When the point defect Cuᵢ⁰ in rhombohedral NaSbTe₂ [R3̄m, rhombohedral] (pure-element reservoirs, 28-atom supercell) is calculated with PW91 (remark: doubtful: it includes the strain energy of another functional's geometry), the ΔEf is 1.1 eV.
When a neutral Mo-on-Ni antisite in MoPtNi [Imm2] (27-atom cell, from the pure elements) is calculated with PBEsol, the ΔEf is 1.1 eV.
When the point defect P_As⁰ (next to 4 Al) in trigonal InAl₂As₂P [P3m1, trigonal] (pure-element reservoirs, 54-atom supercell) is calculated with r2SCAN+D3(BJ) (remark: doubtful: it includes the strain energy of another functional's geometry), the ΔEf is -0.1 eV.
We ran LDA on the point defect V_Ag⁰ (next to 8 Ag, 1 Bi, 1 Ga and 2 In) in trigonal Ag₉InGaBi [P3, trigonal] (pure-element reservoirs, 36-atom supercell) (remark: doubtful: it includes the strain energy of another functional's geometry) and found that its ΔEf is 0.8 eV.
When the point defect V_Mg⁰ in orthorhombic MgSn₂O₄ [Imma, orthorhombic] (pure-element reservoirs, 28-atom supercell) is calculated with LDA, the ΔEf is 4.3 eV.
We ran LDA on a neutral vanadium-on-Nb antisite in trigonal VTaNbC₃ [P3m1, trigonal] (pure-element reservoirs, 24-atom supercell) and found that its ΔEf is 0.4 eV.
When the point defect V_Sb⁰ in trigonal ScGe₂SbTe₅ [P3m1, trigonal] (pure-element reservoirs, 36-atom supercell) is calculated with r2SCAN+rVV10, the ΔEf is 1.1 eV.
When the point defect V_Mg⁰ in rhombohedral MgZnO₂ [R3̄m, rhombohedral] (pure-element reservoirs, 32-atom supercell) is calculated with PBE, the ΔEf is 7.3 eV.
When a neutral P vacancy (next to 3 Al and 1 In) in In2AlP3 [P3m1] (24-atom cell, from the pure elements) is calculated with r2SCAN, the ΔEf is 3.8 eV.
We ran PET-OMat-S (machine-learned potential) on the point defect Si_Ti⁰ in orthorhombic TiIrSi [Pnma, orthorhombic] (pure-element reservoirs, 24-atom supercell) and found that its ΔEf is 3.2 eV.
When the point defect V_Pt⁰ (next to 3 S and 3 Se) in trigonal Sn₂Pt₂SSe₇ [P3m1, trigonal] (pure-element reservoirs, 36-atom supercell) is calculated with PBE+D3(BJ), the ΔEf is 3.4 eV.
When the point defect V_Te⁰ in trigonal Cr₂SeTe [P3̄m1, trigonal] (pure-element reservoirs, 32-atom supercell) is calculated with PBE, the ΔEf is 2.6 eV.
When the point defect Cuᵢ⁰ in rock salt magnesium selenide [Fm3̄m, cubic] (Se-rich environment, 54 atoms per supercell) is calculated with LDA (remark: doubtful: it includes the strain energy of another functional's geometry), the ΔEf is 2.1 eV.
We ran r2SCAN on the point defect V_Al⁰ (site 2 of 2) in rhombohedral ScBiAl₂O₆ [R3, rhombohedral] (pure-element reservoirs, 40-atom supercell) and found that its ΔEf is 10.4 eV.
When a neutral Bi vacancy (site 1 of 2) in LaBi2FeO6 [R3] (30-atom cell, from the pure elements) is calculated with PBE (remark: doubtful: it includes the strain energy of another functional's geometry), the ΔEf is 2.4 eV.
We ran revPBE on the point defect Se_Pb⁰ (next to 4 Se and 2 Te) in monoclinic Pb₂Sn₄Se₃Te₃ [P2/m, monoclinic] (pure-element reservoirs, 24-atom supercell) (remark: doubtful: it includes the strain energy of another functional's geometry) and found that its ΔEf is 1.8 eV.
We ran PBE on the point defect Cᵢ⁰ in trigonal TiSiC₂ [P3m1, trigonal] (pure-element reservoirs, 36-atom supercell) and found that its ΔEf is 1.9 eV.
When a neutral Si vacancy (site 1 of 2) in SnGeSi2O8 [Cmm2] (24-atom cell, from the pure elements) is calculated with r2SCAN, the ΔEf is 14.5 eV.
We ran PBE+D3(BJ) on the point defect Al_S⁰ in hexagonal Al₂SeS [P6̄m2, hexagonal] (pure-element reservoirs, 72-atom supercell) and found that its ΔEf is 4.7 eV.
When the point defect C_N⁰ in trigonal Ta₆CN₂ [P3̄1m, trigonal] (pure-element reservoirs, 27-atom supercell) is calculated with MACE-MPA-0 (machine-learned potential), the ΔEf is 0.9 eV.
When the point defect V_N⁰ in hexagonal zirconium mononitride (ZrN) [P6₃/mmc, hexagonal] (N-rich environment, 36 atoms per supercell) is calculated with PBEsol, the ΔEf is 3.6 eV.
We ran PET-OMAD-S (machine-learned potential) on the point defect V_Si⁰ (next to 3 Mo, 5 Si and 2 W) in orthorhombic W₂MoSi₆ [C222, orthorhombic] (pure-element reservoirs, 36-atom supercell) and found that its ΔEf is 1.0 eV.
When a neutral N vacancy (next to 3 Ge) in Ge5SiN8 [I-4] (28-atom cell, from the pure elements) is calculated with TPSS (remark: doubtful: it includes the strain energy of another functional's geometry), the ΔEf is 2.0 eV.
We ran PET-MAD-S 1.6 (machine-learned potential) on the point defect V_Sn⁰ (site 1 of 2) in hexagonal tin (Sn) [P6₃/mmc, hexagonal] (pure-element reservoirs, 32-atom supercell) and found that its ΔEf is 2.0 eV.
When a neutral Si vacancy (site 1 of 5) in SnSi5 [P21/m] (24-atom cell, Sn-rich) is calculated with r2SCAN, the ΔEf is 2.7 eV.
When the point defect V_Au⁰ in tetragonal MnAu₂ [I4/mmm, tetragonal] (Mn-rich environment, 27 atoms per supercell) is calculated with MACE-MPA-0 (machine-learned potential), the ΔEf is 0.8 eV.
When the point defect Cdᵢ⁰ in monoclinic Cd₂AsP₃ [C2, monoclinic] (pure-element reservoirs, 24-atom supercell) is calculated with LDA (remark: doubtful: it includes the strain energy of another functional's geometry), the ΔEf is 0.9 eV.
We ran PET-OMat-S (machine-learned potential) on the point defect V_Ti⁰ (site 2 of 4) in monoclinic Ti₃CN₂ [C2/m, monoclinic] (pure-element reservoirs, 36-atom supercell) and found that its ΔEf is 4.5 eV.
When a neutral Ni vacancy in TiNiSi2 [P4/mmm] (32-atom cell, from the pure elements) is calculated with PET-OMat-S (machine-learned potential), the ΔEf is 0.9 eV.
When a neutral Ti vacancy (site 1 of 3) in HfTi2N3 [P2/m] (24-atom cell, from the pure elements) is calculated with SevenNet-l3i5 (machine-learned potential), the ΔEf is 2.8 eV.
We ran PBE on the point defect V_N⁰ (next to 2 Ga and 2 In) in orthorhombic InGaAlN₃ [Imm2, orthorhombic] (pure-element reservoirs, 30-atom supercell) (remark: doubtful: it includes the strain energy of another functional's geometry) and found that its ΔEf is 2.3 eV.
We ran PBE on the point defect V_O⁰ (site 2 of 3) in orthorhombic tridymite (silicon dioxide) [C222₁, orthorhombic] (Si-rich environment, 36 atoms per supercell) (remark: doubtful: it includes the strain energy of another functional's geometry) and found that its ΔEf is 0.6 eV.